Computed values

Within rev-vdW-DF2, CH3CH2CH(a) → CH3CH2C(a) + H(a) on the Si-terminated (10-12) face of TaSi2 (remark: not checked against measurements) is found to have a reaction energy (each species adsorbed separately) of -0.24 eV.
Within B2GP-PLYP-D3(BJ)//ωB97X-D3(BJ), the gas-phase dissociation IrCp(CO)(CNMe) → IrCp(CO) + CNMe (CNMe: methyl isocyanide) (remark: not checked against measurements; a ground state's spin is unsure) is found to have a bond dissociation energy at 0 K of 3.30 eV.